Computed values

We ran r2SCAN+D4 on tetragonal CuXeI [P4/nmm] and found that its calculated density is 4.82 g/cc. When tetragonal Ac2RuSiAs [P4/nmm] is calculated with r2SCAN meta-GGA, the calculated density is 7.85 g/cc, the energy above the convex hull of competing phases is 46 meV per atom, the cohesive energy per atom is 5.31 eV atom⁻¹ and the DOS at the Fermi level is 0.69 per eV per atom. When tetragonal Lu3Zr4Pd8 [I4/mmm] is calculated with r2SCAN meta-GGA, the calculated density is 10.14 g/cc, the energy above the convex hull of competing phases is 46 meV per atom, the cohesive energy per atom is 5.34 eV atom⁻¹ and the DOS at the Fermi level is 0.69 per eV per atom. We ran r2SCAN meta-GGA on hexagonal GdIrSn [P-62m] and found that its calculated density is 12.09 g/cc, its energy above the convex hull of competing phases is -52 meV per atom, its cohesive energy per atom is 5.67 eV atom⁻¹ and its DOS at the Fermi level is 0.54 per eV per atom. We ran r2SCAN meta-GGA on cubic Cu3FeSe4 [P-43m] and found that its calculated density is 5.53 g/cc, its cohesive energy per atom is 3.60 eV atom⁻¹ and its DOS at the Fermi level is 0.38 per eV per atom. When orthorhombic NbO2Br [Ama2] is calculated with r2SCAN+rVV10, the calculated density is 4.91 g/cc, the energy above the convex hull of competing phases is -11 meV per atom and the cohesive energy per atom is 5.86 eV atom⁻¹. We ran DFT (PBE) on Ba3Al5 [P63/mmc] and found that its calculated density is 3.88 g/cc, its energy above the convex hull of competing phases is 5 meV per atom, its cohesive energy per atom is 3.10 eV atom⁻¹ and its DOS at the Fermi level is 0.49 per eV per atom. We ran r2SCAN meta-GGA on monoclinic Sc2ZrTi2N5 [C2/m] and found that its calculated density is 5.38 g/cc, its cohesive energy per atom is 6.73 eV atom⁻¹ and its DOS at the Fermi level is 0.321 per eV per atom. When orthorhombic Ba2MgSb2 [Pnma] is calculated with r2SCAN+rVV10, the calculated density is 4.70 g/cc, the energy above the convex hull of competing phases is 15 meV per atom and the cohesive energy per atom is 3.52 eV atom⁻¹. When orthorhombic LaBSe3 [Pna21] is calculated with r2SCAN+rVV10, the calculated density is 5.38 g/cc, the energy above the convex hull of competing phases is 6 meV per atom and the cohesive energy per atom is 5.00 eV atom⁻¹. When monoclinic KAs2F7 [P21/c] is calculated with r2SCAN+rVV10, the calculated density is 3.48 g/cc, the energy above the convex hull of competing phases is -3 meV per atom and the cohesive energy per atom is 3.82 eV atom⁻¹. We ran r2SCAN+rVV10 on orthorhombic BaLa4Pt4Au [Cmcm] and found that its calculated density is 10.56 g/cc, its energy above the convex hull of competing phases is 33 meV per atom, its cohesive energy per atom is 5.85 eV atom⁻¹ and its DOS at the Fermi level is 0.71 per eV per atom.